First-principles data

| Formula | System | Functional | Remark | Result |
|---|---|---|---|---|
| Al2O3 on the As-terminated In0.5Ga0.5As(001) surface | As atom (bonded to 1 Ga at 2.45 Å, 1 Al at 2.59 Å and 1 In at 2.67 Å; 2.3 Å from the defect's centre; 0.8 Å into the In0.5Ga0.5As from the interface) at an As dangling bond (backed by one Al, one Ga and one In) with added OH (charge -2; 0.1 Å into the In0.5Ga0.5As from the interface) in a stack | r2SCAN ΔSCF on HSE06 geometries | atoms' shifts narrowly missed their lab check; one small model of the interface; the alloy is an ordered stand-in; the passivant doesn't stay bonded at the defect; the defect has rebonded away from its first site | defect-induced shift in the As 3d binding energy of the same atom -1.62 eV |
| CuAu-type InGaAs2 | Ru_Ga, In and Ga in alternate (001) planes (the real alloy is mostly random), charge +1, atom: As with 1 Ru at 2.37 Å, 1 Ga at 2.53 Å and 2 In at 2.67 Å, 2.4 Å from the defect | HSE06 ΔSCF on r2SCAN geometries | such values missed their lab check; one k-point can split like atoms by about 0.3 eV | ΔBE(As 3d) vs. defect-free bulk 0.32 eV |
| cubic gallium arsenide | Ag_Ga, charge -2, atom: As with 3 Ga at 2.40 Å and 1 Ag at 2.51 Å, 2.5 Å from the defect | r2SCAN ΔSCF | such values missed their lab check; one k-point can split like atoms by about 0.3 eV | ΔBE(As 3d) vs. defect-free bulk -0.99 eV; As 3d BE shift due to initial-state effects, relative to the perfect lattice -1.00 eV; final-state contribution to the As 3d core-level shift relative to the perfect crystal 0.01 eV |